r2SCAN+rVV10 predicts that a free-standing (110) film of 12 cation layers cut from zinc blende (F-43m) AlN (indexed on a 4.4 × 4.4 × 4.4 Å cell, bare) (remark: not checked against measurements) has a surface energy (mean of both faces) of 2.7 J/m², an energy relative to the bulk wurtzite (P63mc) phase of 432.5 meV per cation, an energy of the crystal that it was cut from relative to the bulk wurtzite (P63mc) phase of 47.6 meV per cation and a magnitude of the difference between its faces' vacuum levels of 0.00 eV.
ωB97X-D3(BJ) predicts that gaseous IrOBr4 (name: tetrabromooxoiridium) has a Ir-O distance of 1.677 Å, a shortest Ir-Br distance (center to ligand) of 2.337 Å, a longest Ir-Br distance (center to ligand) of 2.444 Å, a smallest Br-Ir-Br angle of 88 degrees, a largest Br-Ir-Br angle of 169 degrees and a smallest Br-Ir-O angle of 95 degrees.
r2SCAN-D4//ωB97X-D3(BJ) gives the product-complex minimum on the gas-phase potential energy surface for the protolysis PtCl2(CO)2 + HCOOH → Pt(HCOO)Cl(CO)2 + HCl (singlet state) (remark: not checked against measurements) an enthalpy at 298 K relative to the separated reactants of 7.8 kJ/mol.
optB88-vdW//rev-vdW-DF2 gives RuH<sub>2</sub>(PF<sub>3</sub>)<sub>4</sub>* + H* -> RuH(PF<sub>3</sub>)<sub>4</sub>* + H<sub>2</sub>* on Ru (0001) (remark: the same calculation in rev-vdW-DF2 missed its lab check; an adsorbed state has a lower form, perhaps behind a barrier; only an estimate, as no saddle converged; the top lies below the separated reactants or products) an activation barrier from the separately adsorbed reactants of -0.33 eV.
r2SCAN+rVV10 gives a 180° domain wall on the (010) plane of Pca2_1 HfO<sub>2</sub> (with the tetragonal pattern reversed and the polar layers in register, which is locally Pbca, at -3% biaxial strain across the polar axis) (remark: not checked against measurements) a wall energy of -100.6 mJ/m², a barrier for the whole wall to move one step (with oxygen staying in its cation tetrahedron) of 483.4 mJ/m², a field that removes the barrier for the whole wall to move at 0 K (with oxygen staying in its cation tetrahedron) of 29 MV/cm, a change in polarization across the wall (with oxygen staying in its cation tetrahedron) of 126.9 μC/cm² and an expansion across the wall of -4 pm.
r2SCAN molecular dynamics gives the recoil ejection of SiCl from the surface of Cl/Si<sub>0.5</sub>Ge<sub>0.5</sub>(100)-(2×1) at a coverage of 1 Cl per dimer atom (kick along the outward normal to the group SiCl as a whole, which has 3 Si-Ge bonds to the surface and whose Si lies 2.03 Å below the highest atom, 1.22 nm² cell at 0 K, one trajectory after a recoil of 7.69 eV) a largest displacement in the slab (as the SiCl comes clear) of 0.86 Å.
r2SCAN+rVV10 predicts that the etch step (*N)2SiF2 + HCl(g) → (*N)SiClF2 + *NH (HCl breaking the Si-N back bond; once the site has reacted with 1 HF) on amorphous Si3N4 with 4.3 NH2 and 4.3 NH per nm² (at the Si that starts bonded to F at 1.59, F at 1.61, N at 1.73 and N at 1.75 Å, whose 1.73 Å bond breaks, 1.16 nm² cell) (remark: this method missed its lab check on barriers; its edge-sharing tetrahedra may be unusually reactive; one patch of a glass that a learned potential made; one site of one small amorphous model; the surface is metastable, as it has a lower form) has an activation barrier (from the adsorbed state) of 1.27 eV, a transition-state energy (relative to the separated reactants) of 0.88 eV, a reverse barrier of 0.25 eV and an overall barrier (largest rise from any state to a later one) of 1.27 eV.
RPBE on rescaled rev-vdW-DF2 geometries predicts that Ge substituting for one Rh atom at a depth of 2.3 Å in Al/Rh-terminated RhAl(110) (remark: the same calculation in rev-vdW-DF2 missed its lab check on pure metals; metastable, as a structure with a displaced host atom lies lower) has a substitution energy (Ge taken from solid Ge, Rh returned to solid Rh) of 2.82 eV and a segregation energy (from the like site 4.3 Å deep, negative if this site is favored) of -0.78 eV.
r2SCAN+rVV10 gives a 3-atom Ir cluster on TiN(111), with a full layer of O in the places of the next N, and H on one O in three (remark: an idealized termination; this method missed its lab check; reactions weren't searched for, so a lower one may exist) an energy of a form that breaks surface bonds, relative to the lowest intact form of -2.50 eV.
r2SCAN meta-GGA predicts that a Ga atom (bonded to 4 O; 3.98 Å from the defect) at an O vacancy holding one H (charge -1; as H on metal; the missing O was bonded to 1 Ga and 3 Zn; nearest metals Zn at 2.0 Å, Ga at 2.2 Å, Zn at 2.5 Å, Zn at 2.5 Å and Zn at 2.7 Å) in low-density amorphous structure of InGaZnO<sub>4</sub> at 5.53 grams per cubic centimetre (remark: not checked against measurements; a learned potential made the glass; it may ionize in a larger cell; metals trap two of the electrons, and in HSE06 such forms are almost never as stable as charge +1; without the cell's charged background, about 0.2 eV higher per unit of positive charge; with the core hole its sign may differ) has an initial-state Ga 1s binding-energy shift (relative to its element's mean in the defect-free film) of 0.28 eV and an initial-state Ga 1s binding-energy shift (relative to the same atom without the defect) of 0.24 eV.
HSE06 on r2SCAN geometries predicts that an O atom (bonded to 2 In and 1 Ga; 2.97 Å from the defect) at interstitial H (charge -1; as H on metal; nearest metals In at 1.9 Å, Zn at 2.0 Å, In at 2.0 Å, Ga at 3.2 Å and In at 3.5 Å) in In-Ga-Zn oxide (amorphous, 4:1:1 metal atomic ratio) (remark: such values missed their lab check; a learned potential made the glass; usually not the lowest form at this charge) has a quadrupole coupling C_Q of ¹⁷O of 6.01 MHz.
rev-vdW-DF2 with spin-orbit coupling predicts that rhombohedrally stacked 3L-InSe in the AbbA BccB CaaC configuration (sites lettered from the bottom, anions in capitals, doped by two symmetric gates, carriers at 300 K, atoms held fixed, steps are vacuum above minus below, each extrapolated to the plane midway between the outermost atoms) (remark: the same calculation in r2SCAN+rVV10 missed its lab check) has an electrostatic potential step with 3×10¹³ electrons per cm² of -29.1 mV.
r2SCAN+rVV10 gives the reaction MoCl5 → MoCl5* (between the inhibitors) at a full inhibitor layer of pivalic acid (bound by tBuCOOH → C5H9O* + O* + ½ H2; 2.6 per nm²) on bare Mo(110) slab (1.54 nm² cell) (remark: not checked against measurements; the top may be a constrained point on the way into the layer) a transition-state energy (relative to the separated reactants) of -0.94 eV.
ωB97X-D3(BJ) gives the gas-phase formation of MoO<sub>2</sub>ClI and HI from MoO<sub>2</sub>I<sub>2</sub> and HCl by protonolysis an activation entropy at 298 K and 1 bar (from separated reactants, singlet path) of -142.8 J/(mol K) and a zero-point contribution to the activation enthalpy (from separated reactants, singlet path) of -4.2 kJ/mol.
r2SCAN ΔSCF predicts that a substitutional Ge impurity at the Si site complexed with an O-site vacancy in low quartz (SiO<sub>2</sub>) (charge 0, atom: O with 1 Si at 1.61 Å and 1 Ge at 1.78 Å, 1.8 Å from the defect) (remark: such values missed their lab check) has a core-level O 1s binding-energy shift (relative to the perfect crystal) of -0.83 eV, an initial-state part of the O 1s shift (relative to the perfect crystal) of -0.24 eV and a final-state (screening) part of the O 1s shift (relative to the perfect crystal) of -0.59 eV.
r2SCAN meta-GGA predicts that P42/nmc-phase Hf<sub>0.5</sub>Zr<sub>0.5</sub>O<sub>2</sub> whose cation sites are 6.25% Lu and whose O sites are 1.56% vacant, the vacancies compensating the dopant (clamped to the polar phase's (111) plane at -2% biaxial strain, in its own lowest orientation, one quasi-random Hf15Zr15Lu2O63 cell) (remark: not checked against measurements; the tetragonal cell is distorted, and is tetragonal only on average) has a mean optical permittivity of 4.80.
rev-vdW-DF2 gives CH<sub>2</sub>NC adsorbed on the W (110) facet (remark: this method missed its lab check) a formation energy (against CH4(g), NH3(g) and H2(g)) of 1.73 eV.
DLPNO-CCSD(T)/CBS//B3LYP-D4 plus ωB97M-V/SMD solvation gives the aqueous cleavage of the Si-Si bond of SiH2(OH)-SiH2BH3⁻ (a cluster model of boron-doped silicon) by F⁻ (3 further explicit waters, etchant at 1 mol/L, associative path) (remark: this method missed its lab check; continuum solvation is poor at so high a charge) a Gibbs energy barrier at 25 °C (largest rise from the reactants or any minimum reached first) of 130.6 kJ/mol and a log10 of the Eyring rate per bond in s⁻¹ (25 °C, 1 mol/L of etchant) of -10.1.
rev-vdW-DF2 gives a 5-atom Sn cluster on monolayer MoS2 (lowest form found, unreacted with the surface) (remark: the same calculation in r2SCAN+rVV10 missed its lab check; the program warned about an electronic state) a binding energy per atom against free atoms (positive if bound) of 2.65 eV.
r2SCAN with HSE06 band edges gives an interstitial Ag atom in InAl<sub>7</sub>N<sub>8</sub> [Cm, No. 8] (an ordered alloy, with chemical potentials relative to the elements of -0.19 eV for Ag) (remark: a lower state may be missing; not checked against measurements) a formation energy with Fermi level at valence band top (charge +1) of 3.87 eV, a formation energy with Fermi level at valence band top (charge -1) of 12.94 eV and a formation energy with Fermi level in mid gap of 6.13 eV.
ωB97X-D3(BJ) predicts that the product complex of the gas-phase protolysis Al(CH3CH(CH3)O)(CH3)2 + HI → Al(CH3)2I + CH3CH(CH3)OH (singlet) has a H-O distance (bond that the reaction forms) of 0.97 Å and a H-O Mayer bond order (bond that the reaction forms) of 0.92.
HSE06+rVV10 on r2SCAN+rVV10 geometries predicts that one Pd atom on suspended single-layer 1T-ZrS<sub>2</sub> with a closest-spaced pair of V_S, one per face (remark: not checked against measurements; the empty opening is metastable) has a barrier to pass through the sheet from where it lands of 1.06 eV.
rev-vdW-DF2 gives Sn substituting for N in free-standing single-layer h-BN (remark: the conduction band edge is a weakly bound state; such values missed their lab check) a transition level below conduction band (+1/0) of 3.69 eV and a transition level below conduction band (0/-1) of 1.49 eV.
harmonic transition-state theory on rev-vdW-DF2 gives the reaction Rh(acac)3* → Rh(acac)2* + acac* on Si-terminated MnP-type RhSi(011) (axes b < a < c) (acac: acetylacetonate) (remark: this method missed its lab check on barriers; the path may rise further; only an estimate, as no saddle converged) a log10 of the forward rate constant in s⁻¹ (200 °C) of 7.5, a log10 of the forward rate constant in s⁻¹ (300 °C) of 8.7, a log10 of the forward rate constant in s⁻¹ (400 °C) of 9.5, a log10 of the backward rate constant in s⁻¹ (300 °C, per site at unit coverages) of -21.3 and a log10 of the reaction probability per collision from the gas (300 °C) of 0.0.
PBE0-D3(BJ)//ωB97X-D3(BJ) gives the product complex for the gas-phase ligand-exchange reaction Ta(CH<sub>3</sub>)<sub>3</sub>Cl<sub>2</sub> + Al(CH<sub>3</sub>)<sub>3</sub> → Ta(CH<sub>3</sub>)<sub>4</sub>Cl + Al(CH<sub>3</sub>)<sub>2</sub>Cl (singlet) (remark: not checked against measurements) an enthalpy at 298 K relative to the separated reactants of -62.2 kJ/mol.
rev-vdW-DF2//r2SCAN+rVV10 predicts that OH adsorbed on hydroxylated α-Al2O3(0001), with 15.3 bridging OH per nm² (coverage 0.73 per nm², reacted: OH2 (with H from the surface, unbound)) (remark: not checked against measurements; other products may be lower) has a reactive adsorption energy from the gas (negative if exothermic) of -1.16 eV.
detailed balance with unit sticking on optB88-vdW//rev-vdW-DF2 gives Al(acac)Cl<sub>2</sub> adsorbed on Al/Sc-terminated Al<sub>3</sub>Sc(111) (acac: acetylacetonate) (remark: the same calculation in rev-vdW-DF2 missed its lab check on binding energies) a log10 of the desorption rate constant in s⁻¹ (200 °C) of -2.3, a log10 of the desorption rate constant in s⁻¹ (300 °C) of 1.4 and a log10 of the desorption rate constant in s⁻¹ (400 °C) of 4.0.
r2SCAN meta-GGA predicts that face-centered cubic Ir(111) coated with a thin melt-quenched Si<sub>3</sub>N<sub>4</sub> film (layer of 48 atoms per nm², mean of 2 samples, 102 Å² surface cell) (remark: a learned potential made the layer) has a mean Ir-N bond length between added atoms and the substrate of 2.11 Å and a mean Ir-Si bond length between added atoms and the substrate of 2.60 Å.
DD-r2SCAN gives a S-site vacancy complexed with an interstitial H atom in sphalerite (ZnS) (in its lowest form at each charge) (remark: not checked against measurements) a lowest principal value of the elastic dipole (positive if it expands the crystal) (charge -1, Fermi level at the valence band top) of -8.5 eV, a middle principal value of the elastic dipole (positive if it expands the crystal) (charge -1, Fermi level at the valence band top) of -8.1 eV and a highest principal value of the elastic dipole (positive if it expands the crystal) (charge -1, Fermi level at the valence band top) of -1.2 eV.
r2SCAN + Boltzmann transport with a constant relaxation time gives HfOsSi [P-62m, No. 189] (r2SCAN structure) (remark: this method missed its lab check on Hall coefficients for a constant mean free path; a component's sign depends on the scattering that is assumed; so anisotropic that a polycrystal's value can lie far from the mean) an ordinary weak-field Hall coefficient at 295 K (negative if electron-like) (field along a) of 0.102 ×10⁻¹⁰ m³/C, an ordinary weak-field Hall coefficient at 295 K (negative if electron-like) (field along c) of -13.5 ×10⁻¹⁰ m³/C and an ordinary weak-field Hall coefficient at 295 K (negative if electron-like) (averaged over directions) of -4.42 ×10⁻¹⁰ m³/C.
r2SCAN meta-GGA predicts that a substitutional Li impurity at the In site in bixbyite In<sub>2</sub>O<sub>3</sub> (on the In site with 6 O neighbours at a mean 2.19 Å, net spin 1 μB at charge -1 and 0 μB at charge -2) (remark: one charge is never the lowest (negative U); from an extrapolated curve; such barriers missed their lab check, and real ones can be far lower) has a Marcus capture barrier (electron capture at charge -1) of 0.03 eV.
r2SCAN+rVV10//rev-vdW-DF2 predicts that the reaction Ti(N(CH3)2)2* → Ti(CH3NCH2)(N(CH3)2)* + H* on Al-terminated γ-TiAl(110) (remark: this method puts whole depositions too far uphill; the energy of spin polarization is rev-vdW-DF2's; the slab's lower magnetic state isn't used) has a reaction energy (each species adsorbed separately) of -0.32 eV.